DFT results

r2SCAN with half a core hole gives an O atom (neighbours Ga at 1.90 Å (which has 4 O), In at 2.13 Å (6 O), In at 2.13 Å (5 O), In at 2.49 Å (6 O)) in amorphous ternary oxide containing indium and gallium in a mole ratio of 3 to 1 (defect-free, melt-quenched sample 2, broadened by 1 eV, energy scale aligned to the experimental peak of ZnO) (remark: not checked against measurements; a learned potential made the glass) a peak cross-section of the O K-edge absorption (1st of 2 peaks) of 1.16 Mb and a peak cross-section of the O K-edge absorption (2nd of 2 peaks) of 1.24 Mb.
r2SCAN with a full core hole gives an O atom (neighbours Zn at 1.97 Å (which has 4 O), Zn at 2.02 Å (4 O), In at 2.11 Å (5 O), Zn at 2.12 Å (5 O)) in non-crystalline In–Ga–Zn oxide with [In]:[Ga]:[Zn] = 5:1:6 (defect-free, melt-quenched sample 1, broadened by 1 eV, energy scale aligned to the experimental peak of ZnO) (remark: not checked against measurements; a learned potential made the glass) a peak cross-section of the O K-edge absorption (1st of 3 peaks) of 1.01 Mb, a peak cross-section of the O K-edge absorption (2nd of 3 peaks) of 0.85 Mb and a peak cross-section of the O K-edge absorption (3rd of 3 peaks) of 0.61 Mb.
r2SCAN with half a core hole predicts that an O atom (neighbours Ga at 1.90 Å (which has 5 O), In at 2.09 Å (6 O), In at 2.10 Å (5 O); 2.55 Å from the defect) at an O vacancy (charge +2; the missing O was bonded to 2 In and 1 Zn; nearest metals Zn at 2.1 Å, In at 2.2 Å, In at 2.4 Å, Ga at 3.1 Å and Ga at 3.4 Å) in InGaZnO4 in the amorphous state (broadening = 1 eV, energy calibrated to expt. ZnO peak) (remark: not checked against measurements; a learned potential made the glass) has a peak cross-section of the O K-edge absorption (1st of 3 peaks) of 0.77 Mb, a peak cross-section of the O K-edge absorption (2nd of 3 peaks) of 1.13 Mb and a peak cross-section of the O K-edge absorption (3rd of 3 peaks) of 0.92 Mb.
LAK with a full core hole on r2SCAN geometries gives an O atom (neighbours Zn at 1.95 Å (which has 4 O), Zn at 2.04 Å (4 O), In at 2.05 Å (5 O), In at 2.14 Å (6 O)) in non-crystalline In–Ga–Zn oxide with [In]:[Ga]:[Zn] = 1:1:2 (defect-free, melt-quenched sample 1, broadened by 1 eV, energy scale aligned to the experimental peak of ZnO) (remark: not checked against measurements; a learned potential made the glass) a peak cross-section of the O K-edge absorption (1st of 3 peaks) of 0.96 Mb, a peak cross-section of the O K-edge absorption (2nd of 3 peaks) of 0.81 Mb and a peak cross-section of the O K-edge absorption (3rd of 3 peaks) of 0.39 Mb.
r2SCAN with a full core hole predicts that an O atom (neighbours Zn at 1.90 Å (which has 4 O), In at 2.05 Å (5 O), In at 2.06 Å (6 O)) in non-crystalline In–Ga–Zn oxide with [In]:[Ga]:[Zn] = 3:1:2 (defect-free, melt-quenched sample 1, broadened by 1 eV, energy scale aligned to the experimental peak of ZnO) (remark: not checked against measurements; a learned potential made the glass) has a peak cross-section of the O K-edge absorption (1st of 5 peaks) of 0.98 Mb, a peak cross-section of the O K-edge absorption (2nd of 5 peaks) of 0.68 Mb, a peak cross-section of the O K-edge absorption (3rd of 5 peaks) of 0.68 Mb, a peak cross-section of the O K-edge absorption (4th of 5 peaks) of 0.57 Mb and a peak cross-section of the O K-edge absorption (5th of 5 peaks) of 0.40 Mb.
r2SCAN with half a core hole predicts that an O atom (neighbours Zn at 1.91 Å (which has 4 O), Zn at 1.93 Å (4 O), Zn at 2.00 Å (4 O), In at 2.11 Å (6 O)) in amorphous In-Zn oxide (In:Zn = 1:3) (defect-free, quenched sample 3, 1 eV broadening, energy scale calibrated to ZnO's measured peak) (remark: not checked against measurements; a learned potential made the glass) has a peak cross-section of the O K-edge absorption (1st of 2 peaks) of 0.73 Mb and a peak cross-section of the O K-edge absorption (2nd of 2 peaks) of 1.41 Mb.
r2SCAN with half a core hole predicts that an O atom (neighbours In at 2.06 Å (which has 5 O), In at 2.09 Å (6 O), In at 2.10 Å (5 O)) in non-crystalline In–Ga–Zn oxide with [In]:[Ga]:[Zn] = 10:1:1 (defect-free, melt-quenched sample 1, broadened by 1 eV, energy scale aligned to the experimental peak of ZnO) (remark: not checked against measurements; a learned potential made the glass) has a peak cross-section of the O K-edge absorption (1st of 4 peaks) of 1.05 Mb, a peak cross-section of the O K-edge absorption (2nd of 4 peaks) of 0.82 Mb, a peak cross-section of the O K-edge absorption (3rd of 4 peaks) of 0.83 Mb and a peak cross-section of the O K-edge absorption (4th of 4 peaks) of 0.46 Mb.
r2SCAN with half a core hole gives an O atom (neighbours Zn at 2.08 Å (which has 4 O), Zn at 2.12 Å (5 O), In at 2.15 Å (6 O), In at 2.18 Å (6 O)) in non-crystalline In–Ga–Zn oxide with [In]:[Ga]:[Zn] = 1:1:4 (defect-free, melt-quenched sample 2, broadened by 1 eV, energy scale aligned to the experimental peak of ZnO) (remark: not checked against measurements; a learned potential made the glass) a peak cross-section of the O K-edge absorption (1st of 3 peaks) of 1.07 Mb, a peak cross-section of the O K-edge absorption (2nd of 3 peaks) of 0.84 Mb and a peak cross-section of the O K-edge absorption (3rd of 3 peaks) of 0.88 Mb.
LAK with a full core hole on r2SCAN geometries gives the mean spectrum of 8 random O atoms in non-crystalline In–Ga–Zn oxide with [In]:[Ga]:[Zn] = 4:1:1 (defect-free, melt-quenched sample 2, broadened by 1 eV, energy scale aligned to the experimental peak of ZnO) (remark: not checked against measurements; a learned potential made the glass) a peak cross-section of the O K-edge absorption (1st of 2 peaks) of 0.92 Mb and a peak cross-section of the O K-edge absorption (2nd of 2 peaks) of 0.79 Mb.
r2SCAN with a full core hole gives an O atom (of a hydroxyl; neighbours Ga at 1.88 Å (which has 4 O), Zn at 1.97 Å (4 O), Zn at 2.39 Å (5 O); H at 0.981 Å; 0.98 Å from the defect) at interstitial H (charge +1; as a hydroxyl; nearest metals Ga at 2.3 Å, Zn at 2.4 Å, Zn at 2.7 Å, Zn at 2.7 Å and Ga at 3.2 Å) in non-crystalline In–Ga–Zn oxide with [In]:[Ga]:[Zn] = 1:3:2 (broadening = 1 eV, energy calibrated to expt. ZnO peak) (remark: not checked against measurements; a learned potential made the glass) a peak cross-section of the O K-edge absorption (1st of 2 peaks) of 1.85 Mb and a peak cross-section of the O K-edge absorption (2nd of 2 peaks) of 0.56 Mb.
LAK with a full core hole on r2SCAN geometries predicts that an O atom (neighbours In at 2.17 Å (which has 5 O), In at 2.22 Å (5 O), In at 2.28 Å (4 O), In at 2.32 Å (6 O); 3.64 Å from the defect) at an O vacancy (charge 0; the missing O was bonded to 3 In; nearest metals In at 1.5 Å, In at 1.8 Å, In at 3.0 Å, In at 3.6 Å and In at 3.7 Å) in In2O3 in the amorphous state (broadening = 1 eV, energy calibrated to expt. ZnO peak) (remark: not checked against measurements; a learned potential made the glass) has a peak cross-section of the O K-edge absorption (1st of 2 peaks) of 1.12 Mb and a peak cross-section of the O K-edge absorption (2nd of 2 peaks) of 0.76 Mb.
r2SCAN with a full core hole gives an O atom (neighbours In at 2.05 Å (which has 5 O), In at 2.05 Å (5 O), In at 2.08 Å (6 O)) in amorphous ternary oxide containing indium and zinc in a mole ratio of 1 to 1 (defect-free, melt-quenched sample 2, broadened by 1 eV, energy scale aligned to the experimental peak of ZnO) (remark: not checked against measurements; a learned potential made the glass) a peak cross-section of the O K-edge absorption (1st of 3 peaks) of 0.84 Mb, a peak cross-section of the O K-edge absorption (2nd of 3 peaks) of 0.83 Mb and a peak cross-section of the O K-edge absorption (3rd of 3 peaks) of 0.40 Mb.
r2SCAN with a full core hole predicts that an O atom (neighbours In at 2.05 Å (which has 5 O), In at 2.08 Å (5 O), In at 2.15 Å (6 O)) in non-crystalline In–Ga–Zn oxide with [In]:[Ga]:[Zn] = 2:1:2 (defect-free, melt-quenched sample 3, broadened by 1 eV, energy scale aligned to the experimental peak of ZnO) (remark: not checked against measurements; a learned potential made the glass) has a peak cross-section of the O K-edge absorption (1st of 3 peaks) of 0.80 Mb, a peak cross-section of the O K-edge absorption (2nd of 3 peaks) of 0.83 Mb and a peak cross-section of the O K-edge absorption (3rd of 3 peaks) of 0.51 Mb.
r2SCAN with half a core hole predicts that an O atom (neighbours Ga at 1.88 Å (which has 4 O), Zn at 1.94 Å (4 O), Zn at 2.03 Å (4 O), Ga at 2.23 Å (5 O)) in non-crystalline In–Ga–Zn oxide with [In]:[Ga]:[Zn] = 2:1:1 (defect-free, melt-quenched sample 1, broadened by 1 eV, energy scale aligned to the experimental peak of ZnO) (remark: not checked against measurements; a learned potential made the glass) has a peak cross-section of the O K-edge absorption (1st of 2 peaks) of 1.25 Mb and a peak cross-section of the O K-edge absorption (2nd of 2 peaks) of 1.36 Mb.
r2SCAN with half a core hole predicts that an O atom (neighbours Ga at 1.91 Å (which has 5 O), Ga at 1.94 Å (5 O), Ga at 1.96 Å (5 O)) in Ga2O3 in the amorphous state (defect-free, melt-quenched sample 4, broadened by 1 eV, energy scale aligned to the experimental peak of ZnO) (remark: not checked against measurements; a learned potential made the glass) has a peak cross-section of the O K-edge absorption (1st of 3 peaks) of 1.28 Mb, a peak cross-section of the O K-edge absorption (2nd of 3 peaks) of 0.90 Mb and a peak cross-section of the O K-edge absorption (3rd of 3 peaks) of 0.81 Mb.
LAK with a full core hole on r2SCAN geometries predicts that an O atom (neighbours Zn at 1.97 Å (which has 4 O), In at 2.14 Å (6 O), In at 2.31 Å (6 O), In at 2.51 Å (6 O)) in non-crystalline In–Ga–Zn oxide with [In]:[Ga]:[Zn] = 3:1:1 (defect-free, melt-quenched sample 1, broadened by 1 eV, energy scale aligned to the experimental peak of ZnO) (remark: not checked against measurements; a learned potential made the glass) has a peak cross-section of the O K-edge absorption (1st of 3 peaks) of 0.99 Mb, a peak cross-section of the O K-edge absorption (2nd of 3 peaks) of 0.61 Mb and a peak cross-section of the O K-edge absorption (3rd of 3 peaks) of 0.64 Mb.
r2SCAN with a full core hole gives an O atom (neighbours Ga at 1.82 Å (which has 4 O), Zn at 1.92 Å (4 O), Zn at 1.93 Å (4 O)) in non-crystalline In–Ga–Zn oxide with [In]:[Ga]:[Zn] = 1:2:1 (quenched structure 2 without defects, reorganized into a lower-energy form, spectrum broadened by 1 eV, energy scale aligned using the measured ZnO peak) (remark: not checked against measurements; a learned potential made the glass) a peak cross-section of the O K-edge absorption (1st of 3 peaks) of 1.12 Mb, a peak cross-section of the O K-edge absorption (2nd of 3 peaks) of 0.84 Mb and a peak cross-section of the O K-edge absorption (3rd of 3 peaks) of 0.50 Mb.
LAK with a full core hole on r2SCAN geometries gives an O atom (neighbours Zn at 1.95 Å (which has 4 O), Zn at 1.97 Å (5 O), In at 2.29 Å (6 O), In at 2.52 Å (5 O)) in non-crystalline In–Ga–Zn oxide with [In]:[Ga]:[Zn] = 4:2:3 (defect-free, melt-quenched sample 4, broadened by 1 eV, energy scale aligned to the experimental peak of ZnO) (remark: not checked against measurements; a learned potential made the glass) a peak cross-section of the O K-edge absorption (1st of 2 peaks) of 0.87 Mb and a peak cross-section of the O K-edge absorption (2nd of 2 peaks) of 0.85 Mb.
r2SCAN with a full core hole predicts that an O atom (neighbours Zn at 1.90 Å (which has 5 O), In at 2.02 Å (5 O), In at 2.14 Å (6 O)) in non-crystalline In–Ga–Zn oxide with [In]:[Ga]:[Zn] = 5:1:3 (defect-free, melt-quenched sample 4, broadened by 1 eV, energy scale aligned to the experimental peak of ZnO) (remark: not checked against measurements; a learned potential made the glass) has a peak cross-section of the O K-edge absorption (1st of 4 peaks) of 0.49 Mb, a peak cross-section of the O K-edge absorption (2nd of 4 peaks) of 0.78 Mb, a peak cross-section of the O K-edge absorption (3rd of 4 peaks) of 0.76 Mb and a peak cross-section of the O K-edge absorption (4th of 4 peaks) of 0.44 Mb.
r2SCAN with half a core hole predicts that an O atom (neighbours In at 2.09 Å (which has 6 O), In at 2.10 Å (6 O), In at 2.13 Å (5 O)) in amorphous ternary oxide containing indium and gallium in a mole ratio of 1 to 1 (defect-free, melt-quenched sample 3, broadened by 1 eV, energy scale aligned to the experimental peak of ZnO) (remark: not checked against measurements; a learned potential made the glass) has a peak cross-section of the O K-edge absorption (1st of 2 peaks) of 1.27 Mb and a peak cross-section of the O K-edge absorption (2nd of 2 peaks) of 1.00 Mb.